Crystal & System & Method & Remark & Change in adsorption energy from the clean surface (positive if weaker) [eV] \\
\hline
OH_ad on the molybdenum (321) facet already bearing Cp ligands at a surface density of 2.4 nm⁻² & simulation cell of 1.67 nm² in the surface plane & rev-vdW-DF2 & this method missed its lab check on clean surfaces; the layer rearranges into a lower form than its reference; the clean surface's cell may differ in width & 0.21 \\
H₂_ad on the Al₃Sc(111) facet terminated by both Al and Sc and already bearing N(CH₃)₂ at a surface density of 4.3 nm⁻² & simulation cell of 1.16 nm² in the surface plane & rev-vdW-DF2 & this method missed its lab check on clean surfaces; it binds differently on the clean surface & -0.04 \\
H2O adsorbed on Ru(10-15) precovered with 5.9 C2H5 per nm² & 1.35 nm² cell & r2SCAN+rVV10//rev-vdW-DF2 & the same calculation in rev-vdW-DF2 missed its lab check on clean surfaces; the layer has a lower arrangement that the search missed; the search may have missed a lower arrangement of the layer; it binds differently on the clean surface & 0.57 \\
Ni(CO)₄_ad on the NiSi(111) facet terminated by both Ni and Si and already bearing CO at a surface density of 6.9 nm⁻² & simulation cell of 1.16 nm² in the surface plane & r2SCAN+rVV10//rev-vdW-DF2 & the same calculation in rev-vdW-DF2 missed its lab check on clean surfaces; the surface itself rearranges; an adsorbed state may be short-lived; it binds differently on the clean surface & 0.95 \\
Rh(acac)3 on Rh(111) with 15.9 preadsorbed Zn atoms per nm² & 1.57 nm² cell, acac: acetylacetonate & RPBE//rev-vdW-DF2 & the same calculation in rev-vdW-DF2 missed its lab check on clean surfaces; it binds differently on the clean surface & -1.26 \\